intrinsic stacking fault on (111) in a random diamond-cubic Si0.833Ge0.167 alloy, no solute enrichment or depletion | PBEsol on r2SCAN geometries (remark: the same calculation in r2SCAN missed its lab check) | specific fault energy 37.8 mJ/m²
the intrinsic stacking fault on (111) in a random fcc Cu0.917Mg0.083 alloy, without segregation | PBEsol on r2SCAN geometries (remark: the same calculation in r2SCAN missed its lab check) | specific fault energy 26.2 mJ/m²
columbium (space group Im3̄m, cubic), coherent (112) twin boundary, translated parallel to the fault from the ideal position, stretched 2% along both in-plane axes | LDA on r2SCAN geometries (remark: not checked against measurements) | planar fault energy 275 mJ/m²
elemental ruthenium (space group P6₃/mmc, hexagonal), I2 stacking fault on (0001) | PBEsol on r2SCAN geometries (remark: not checked against measurements) | planar fault energy 651 mJ/m²
indium mononitride (space group P6₃mc, hexagonal), I2 stacking fault on (0001), free-electron density of 2×10²⁰ /cm³ | HSE06 on r2SCAN geometries (remark: not checked against measurements) | planar fault energy 97.8 mJ/m²
zirconium(IV) carbide (space group Fm3̄m, cubic), cation-centered coherent twin boundary (CTB) on (111) | DFT (r2SCAN) (remark: not checked against measurements) | planar fault energy 778 mJ/m²
gallium monophosphide (space group F4̄3m, cubic), ISF lying in the (111) plane, stretched by 3% perpendicular to the plane, with the work term for that constant stress included | PBEsol on r2SCAN geometries (remark: not checked against measurements) | planar fault energy 25.9 mJ/m²
intermetallic Pt₃Ti (space group Pm3̄m, cubic), (111) antiphase boundary, R = 1/2[11̄0] | RPBE on r2SCAN geometries (remark: the same calculation in r2SCAN missed its lab check) | planar fault energy 229 mJ/m²
boron nitride (space group F4̄3m, cubic), ISF lying in the (111) plane, 3% compressive strain normal to the plane, including the work done against the constant normal stress | DFT (r2SCAN) (remark: not checked against measurements) | planar fault energy 341 mJ/m²
(111) intrinsic stacking fault in a random fcc Au₀.₉₁₇Sn₀.₀₈₃ alloy, no solute enrichment or depletion | PBEsol on r2SCAN geometries (remark: the same calculation in r2SCAN missed its lab check) | specific fault energy -14.5 mJ/m²
gallium mononitride (space group P6₃mc, hexagonal), (101̄0) IDB*, 3% compressive strain normal to the plane, including the work done against the constant normal stress | DFT (r2SCAN) (remark: not checked against measurements) | planar fault energy 370 mJ/m²
the I2 stacking fault on (0001) in a random wurtzite Al0.917Sc0.083N alloy, without segregation | HSE06 on r2SCAN geometries (remark: the same calculation in r2SCAN missed its lab check) | specific fault energy 294 mJ/m²
zinc monosulfide (space group P6₃mc, hexagonal), (101̄0) inversion domain boundary with the Holt structure, after in-plane rigid-body translation from the ideal configuration | LDA on r2SCAN geometries (remark: not checked against measurements; an electronic state is unsure) | planar fault energy 2235 mJ/m²
cadmium(II) telluride (space group F4̄3m, cubic), (110) antiphase boundary, after in-plane rigid-body translation from the ideal configuration | LDA on r2SCAN geometries (remark: not checked against measurements) | planar fault energy 923 mJ/m²
AlSb (space group F-43m), antiphase boundary on (110), after sliding sideways from the ideal structure, under 2% compressive biaxial strain in the plane | PBEsol on r2SCAN geometries (remark: not checked against measurements) | planar fault energy 420 mJ/m²
carborundum (space group P6₃mc, hexagonal), (3,1) single Shockley-type stacking fault on (0001), 4H structure, Zhdanov numbers read going to the Si-terminated face, 10×10²⁰ conduction electrons per cubic centimetre | PBEsol on r2SCAN geometries (remark: not checked against measurements) | planar fault energy -33.4 mJ/m²
BeO (space group P63mc), inversion domain boundary of the type IDB* on (10-10), under 2% compressive biaxial strain in the plane | DFT (r2SCAN) (remark: not checked against measurements) | planar fault energy 289 mJ/m²
germanium (space group Fd3̄m, cubic), ISF lying in the (111) plane, biaxially stretched by 2% in the plane | DFT (r2SCAN) (remark: not checked against measurements) | planar fault energy 97.5 mJ/m²
indium monoarsenide (space group F4̄3m, cubic), coherent (111) twin boundary, rotation-type twin, biaxially compressed by 2% in the fault plane | PBEsol on r2SCAN geometries (remark: not checked against measurements) | planar fault energy 12.1 mJ/m²
zinc telluride (space group F4̄3m, cubic), coherent (111) twin boundary, rotation twin, 2% biaxial tensile strain in the plane | HSE06 on r2SCAN geometries (remark: not checked against measurements) | planar fault energy 11.5 mJ/m²
Ni3Ga (space group Pm-3m), superlattice extrinsic stacking fault on (111), with a shift of 1/3[-1-12] on each of two neighbouring planes | DFT (r2SCAN) (remark: this method missed its lab check) | planar fault energy 121 mJ/m²
IrAl (space group Pm-3m), antiphase boundary on (110), with a shift of 1/2[1-11], after sliding sideways from the ideal structure, under 3% tensile strain along the plane's normal, counting the work against that constant stress | LDA on r2SCAN geometries (remark: the same calculation in r2SCAN missed its lab check) | planar fault energy 295 mJ/m²
the I2 stacking fault on (0001) in a random wurtzite Al0.5In0.5N alloy, without segregation | PBEsol on r2SCAN geometries (remark: the same calculation in r2SCAN missed its lab check; one plane may not have kept its fault) | specific fault energy 76.1 mJ/m²
Zr (space group P63/mmc), I1 stacking fault on (0001), under 2% compressive biaxial strain in the plane | DFT (r2SCAN) (remark: not checked against measurements) | planar fault energy 175 mJ/m²
osmium (space group P6₃/mmc, hexagonal), coherent (101̄1) twin boundary | LDA on r2SCAN geometries (remark: not checked against measurements) | planar fault energy 820 mJ/m²
zinc monoselenide (space group F4̄3m, cubic), ISF lying in the (111) plane, biaxially stretched by 2% in the plane | DFT (r2SCAN) (remark: not checked against measurements) | planar fault energy 23.8 mJ/m²
Re (space group P63/mmc), inclusion of four cubically stacked layers on (0001), both faces together | LDA on r2SCAN geometries (remark: not checked against measurements) | planar fault energy 553 mJ/m²
(111) ISF in zb-GaAs₀.₉₁₇Bi₀.₀₈₃ (random alloy), no solute enrichment or depletion | HSE06 on r2SCAN geometries (remark: the same calculation in r2SCAN missed its lab check) | specific fault energy 44.5 mJ/m²
BAs (space group F-43m), antiphase boundary on (110), after sliding sideways from the ideal structure, with 2×10²⁰ free holes per cm³ | LDA on r2SCAN geometries (remark: not checked against measurements) | planar fault energy 298 mJ/m²
elemental magnesium (space group P6₃/mmc, hexagonal), coherent (101̄2) twin boundary | DFT (r2SCAN) (remark: not checked against measurements) | planar fault energy 146 mJ/m²
zinc monoxide (space group P6₃mc, hexagonal), I2 stacking fault on (0001), stretched by 3% perpendicular to the plane, with the work term for that constant stress included | DFT (r2SCAN) (remark: not checked against measurements) | planar fault energy 54.1 mJ/m²
Cu3Au (space group Pm-3m), superlattice intrinsic stacking fault on (111), with a shift of 1/3[-1-12], under 3% tensile strain along the plane's normal, counting the work against that constant stress | LDA on r2SCAN geometries (remark: the same calculation in r2SCAN missed its lab check) | planar fault energy 54.2 mJ/m²